Formula & Space group & Theory & Remark & ΔHf [eV/atom] & experiment \\
\hline
Nb2WCN2 & No. 44 & vdW-DF-cx & doubtful: it includes the strain energy of another functional's geometry & -1.1 & - \\
Sr2HfZrO6 & No. 25 & GGA-PBE & doubtful: it includes the strain energy of another functional's geometry & -3.3 & - \\
Fe2NiB3 & No. 63 & GGA-PBEsol & doubtful: it includes the strain energy of another functional's geometry & -0.4 & - \\
Al2SbAs & No. 156 & GGA-PBE & - & -0.3 & - \\
InAlGa2Se6 & Cm & LDA & - & -0.6 & - \\
NbMoReWS8 & No. 25 & LDA & - & -1.0 & - \\
α-germanium(IV) nitride & - & PET-OMat-S (machine-learned potential) & - & -0.1 & Ge3N4 (phase not stated): formation enthalpy -63 kJ/mol \\
NbSeTe & No. 186 & r²SCAN & doubtful: it includes the strain energy of another functional's geometry & -0.7 & - \\